At the TASK level, MgGa<sub>2</sub>S<sub>2</sub>Te<sub>2</sub> [P1, No. 1] (remark: doubtful) shows a mean electron effective mass of 0.72 electron masses. At the r2SCAN level, Er incorporated on the Nb sublattice in wolframite InNbO<sub>4</sub> (1 in 4) (remark: doubtful: it includes the strain energy of another functional's geometry) shows a substitution energy of 3.3 eV. According to HSE06, the (110) surface of Mg2ZrRh [P4mm] (6.9 Å film) has a work function of 3.8 eV. At the HSE06 level, the (110) surface of ScMnRh2 [Fm-3m] (4.4 Å film) (remark: doubtful) shows a spin polarisation near the Fermi level of -22.99 %. At the r2SCAN+SOC level, Ge incorporated on the Ga sublattice in Ti<sub>6</sub>Ga<sub>2</sub>P [P-62m, No. 189] (1 in 6) shows a density of states within about 0.4 eV of the Fermi level of 0.782 states/eV per atom. At the MACE-MPA-0 (machine-learned potential) level, the (010) Ba<sub>2</sub>CaNbO<sub>6</sub> surface [C2/m, No. 12] (5.9 Å film) shows a surface energy of 0.9 J/m². According to HSE06, the (110) SrSnO<sub>3</sub> surface [Cmcm, No. 63] (9.2 Å film) has a mean distance to the nearest neighbour of 2.104 Å, a distance between the film's outermost nuclei of 8.528 Å and a shortest distance between two atoms of 1.939 Å. At the PBEsol+D3(BJ) level, Se incorporated on the Sb sublattice in K<sub>2</sub>AgSb [Cmcm, No. 63] (12.5% Se) (remark: doubtful) shows a net spin moment of the cell of 0.248 μB and a largest spin moment on one atom of 0.009 μB.